compound & space group & case & method & result \\
\hline
SbOBr & - & sheet & rev-vdW-DF2 & electron affinity 5.20 eV \\
Cu$_2$InAlO$_4$ & R-3m & ε = +3% along [0001], all other strain components zero & MACE-MPA-0 (machine-learned potential) & energy relative to the unstrained cell 12.09 meV/atom; uniaxial stress, positive in tension 10.16 GPa \\
PbSiGe$_2$ & R3m & +2.4% [0001] uniaxial strain & WC & density of states within about 0.2 eV of the Fermi level 0.168 states/eV per atom; mean Fermi velocity 6.655 10⁵ m/s \\
TiRu & Pm-3m & cell parameters taken from ScRu & DFT-PBE & density of states within about 0.2 eV of the Fermi level 0.265 states/eV per atom; mean Fermi velocity 6.114 10⁵ m/s; Drude plasma energy (mean over directions) 3.928 eV; resistivity times mean free path, ρλ (mean over directions) 19.81 10⁻¹⁶ Ω m² \\
W$_2$Mo$_2$SeTe$_7$ & P3m1 & (0001) in-plane biaxial strain of +2% & GLLB-SC & computed band gap 0.43 eV \\
CuGa2Al3O8 & Cm & +3.38% shear strain between [001] and [010] & DFT-PBE & energy relative to the unstrained cell 2.547 meV/atom; shear stress 2.170 GPa \\
PdNiSi & F-43m & - & DFT (LDA) & density of states within about 0.2 eV of the Fermi level 0.608 states/eV per atom; mean Fermi velocity 6.674 10⁵ m/s \\
Pt$_2$SSe$_3$ & P3m1 & - & PBE+D3(BJ) & lattice constant a 3.724 Å; lattice constant c 9.545 Å; density 9.547 g/cm³; mean distance to the nearest neighbour 2.489 Å \\
CuBa2B2O6 & #166 & under 12 GPa pressure & DFT (r2SCAN) & magnetic moment 0.09 μB per atom \\
SnZnTe$_2$ & R-3m & - & SevenNet-l3i5 (machine-learned potential) & lowest optical phonon at the zone centre (negative if imaginary) -71.59 cm⁻¹ \\
NaLaSn2O6 & I-42m & +2% biaxial strain in the (110) plane, other dimensions held & DFT-PBEsol & mean in-plane stress, positive in tension 6.676 GPa \\
Hf$_2$CoRu$_2$Si$_4$ & Imm2 & - & DFT-PBEsol & formation energy -0.50 eV per atom \\